Computed values

r2SCAN meta-GGA gives VNiPt2 (Pmmn) a density of electronic states at εF of 0.63 per eV per atom.
r2SCAN meta-GGA gives Nb2Be17 (R-3m) a density of electronic states at εF of 0.20 per eV per atom.
r2SCAN meta-GGA gives YScCu2 (P4/mmm) a density of electronic states at εF of 0.57 per eV per atom.
r2SCAN meta-GGA gives O12 Rh2 Y5 (No. 12) a density of electronic states at εF of 0.25 per eV per atom.
r2SCAN meta-GGA gives Cu3 Sc1 Zn6 (No. 14) a density of electronic states at εF of 0.34 per eV per atom.
r2SCAN meta-GGA predicts that As1 Se2 Zr6 (No. 58) has a density of electronic states at εF of 0.71 per eV per atom.
r2SCAN meta-GGA predicts that Au6 Mn1 Pd5 (No. 65) has a density of electronic states at εF of 0.38 per eV per atom.
r2SCAN meta-GGA predicts that Ir1 Rh5 Ta4 (No. 2) has a density of electronic states at εF of 0.70 per eV per atom.
r2SCAN+rVV10 predicts that Au1 Ba12 Pd5 (No. 12) has a density of electronic states at εF of 0.58 per eV per atom.
r2SCAN meta-GGA gives Ce2 Pb1 Ru2 (No. 65) a density of electronic states at εF of 0.70 per eV per atom.
r2SCAN meta-GGA gives CoP (Cmc21) a density of electronic states at εF of 0.41 per eV per atom.
r2SCAN meta-GGA predicts that Mg14 Mn1 Zn1 (No. 38) has a density of electronic states at εF of 0.37 per eV per atom.
r2SCAN meta-GGA gives Ta6FeIn (Pm-3) a density of electronic states at εF of 0.86 per eV per atom.
r2SCAN meta-GGA gives Cu7 Ga2 Zn2 (No. 44) a density of electronic states at εF of 0.25 per eV per atom.
r2SCAN meta-GGA predicts that Ba3 In5 (No. 63) has a density of electronic states at εF of 0.38 per eV per atom.
r2SCAN meta-GGA predicts that YIrH5 (Immm) has a density of electronic states at εF of 0.058 per eV per atom.